Simulation summary

Ga₃BN₃P (space group #8), at 3 GPa by PET-OMat-S (machine-learned potential) => volume per atom 11.8 A^3/atom